{"formula": "reaction Al(N(CH3)2)(acac)* → Al(N(CH3)2)* + acac* on Al-terminated NiAl(100)", "case": "acac: acetylacetonate", "xc": "harmonic transition-state theory on RPBE//rev-vdW-DF2", "base-10 logarithm of the forward reaction rate constant in s⁻¹ at 200 °C": 6.5, "base-10 logarithm of the forward reaction rate constant in s⁻¹ at 300 °C": 7.8, "base-10 logarithm of the forward reaction rate constant in s⁻¹ at 400 °C": 8.8, "log10 of the reverse reaction rate per site in s⁻¹ at unit coverages and 300 °C": 10.4}
{"formula": "reaction Al(C2H5)2(hfac)* → Al(C2H5)(hfac)* + C2H5* on Al/Cu-terminated η2-CuAl(001) (axes b < c < a)", "case": "hfac: hexafluoroacetylacetonate", "xc": "harmonic transition-state theory on RPBE//rev-vdW-DF2", "base-10 logarithm of the forward reaction rate constant in s⁻¹ at 200 °C": 4.6, "base-10 logarithm of the forward reaction rate constant in s⁻¹ at 300 °C": 6.0, "base-10 logarithm of the forward reaction rate constant in s⁻¹ at 400 °C": 6.9, "log10 of the reverse reaction rate per site in s⁻¹ at unit coverages and 300 °C": -2.1, "log10 of the reaction probability per gas-surface collision at 300 °C": -8.5}
{"formula": "reaction Ru(CH2CHCHCH2)(PhEt)* → Ru(CH2CHCHCH)(PhEt)* + H* on Ru(0001) precovered with 7.5 H per nm²", "case": "1.59 nm² cell, PhEt: ethylbenzene", "xc": "harmonic transition-state theory on r2SCAN+rVV10//rev-vdW-DF2", "remark": "the same calculation in rev-vdW-DF2 missed its lab check on clean surfaces' barriers; a bond is so stretched that an adsorbate may be little more than its pieces; the barrier may be far too high, as the path may not begin at the reactant's lowest pose; may be too fast, as any rise to the separated fragments isn't counted", "base-10 logarithm of the forward reaction rate constant in s⁻¹ at 200 °C": 5.5, "base-10 logarithm of the forward reaction rate constant in s⁻¹ at 300 °C": 6.7, "base-10 logarithm of the forward reaction rate constant in s⁻¹ at 400 °C": 7.5}
{"formula": "the reaction SiH3Cl* → SiH2Cl* + H* on Si-terminated tetragonal MoSi2(112) precovered with 5.6 I per nm²", "case": "1.24 nm² cell", "xc": "harmonic transition-state theory on rev-vdW-DF2", "remark": "this method missed its lab check on clean surfaces' barriers; the surface itself rearranges; the layer rearranges into a higher form than its reference, and a lower one may exist; the search may have missed a lower arrangement of the layer", "base-10 logarithm of the forward reaction rate constant in s⁻¹ at 200 °C": -1.0, "base-10 logarithm of the forward reaction rate constant in s⁻¹ at 300 °C": 1.2, "base-10 logarithm of the forward reaction rate constant in s⁻¹ at 400 °C": 2.7, "log₁₀ of the reaction probability per gas-surface collision at 300 °C, without blocking by the layer": -12.0}
{"formula": "splitting of chemisorbed Co(NO) into a cobalt adatom and adsorbed NO on CoSi₂(110) with a mixed cobalt/silicon termination", "xc": "harmonic transition-state theory on RPBE//rev-vdW-DF2", "base-10 logarithm of the forward reaction rate constant in s⁻¹ at 200 °C": 11.9, "base-10 logarithm of the forward reaction rate constant in s⁻¹ at 300 °C": 12.2, "base-10 logarithm of the forward reaction rate constant in s⁻¹ at 400 °C": 12.5, "log10 of the reverse reaction rate per site in s⁻¹ at unit coverages and 300 °C": 4.1}
{"formula": "elementary step NH₃(ads) + O(ads) → NH₂(ads) + OH(ads) on C54-TiSi₂(131) (Si/Ti termination, axes a < b < c)", "xc": "harmonic transition-state theory on optB88-vdW//rev-vdW-DF2", "remark": "the same calculation in rev-vdW-DF2 missed its lab check on barriers", "log10 of the site-normalized forward rate constant in s⁻¹ at unit coverages, 200 °C": -0.6, "log10 of the site-normalized forward rate constant in s⁻¹ at unit coverages, 300 °C": 1.6, "log10 of the site-normalized forward rate constant in s⁻¹ at unit coverages, 400 °C": 3.0, "log10 of the reverse reaction rate per site in s⁻¹ at unit coverages and 300 °C": 7.7}
{"formula": "surface dissociation step CH(ad) → C(ad) + H(ad) on RuAl(110), Al/Ru termination", "xc": "harmonic transition-state theory on RPBE//rev-vdW-DF2", "base-10 logarithm of the forward reaction rate constant in s⁻¹ at 200 °C": 3.7, "base-10 logarithm of the forward reaction rate constant in s⁻¹ at 300 °C": 5.4, "base-10 logarithm of the forward reaction rate constant in s⁻¹ at 400 °C": 6.6, "log10 of the reverse reaction rate per site in s⁻¹ at unit coverages and 300 °C": 4.7}
{"formula": "the reaction AlH3(N(CH3)3)* → AlH3* + N(CH3)3* on Al-terminated Al3Ti(110) precovered with 15.0 F per nm²", "case": "1.4 nm² cell", "xc": "harmonic transition-state theory on rev-vdW-DF2", "remark": "this method missed its lab check on clean surfaces' barriers; the surface itself rearranges; the layer rearranges into a lower form than its reference; an adsorbed state may be short-lived; it may split as it lands; counts from the reactant's rearranged layer; may include a further rebuilding of the surface; may be too fast, as any rise to the separated fragments isn't counted", "base-10 logarithm of the forward reaction rate constant in s⁻¹ at 200 °C": -2.3, "base-10 logarithm of the forward reaction rate constant in s⁻¹ at 300 °C": 0.3, "base-10 logarithm of the forward reaction rate constant in s⁻¹ at 400 °C": 2.1}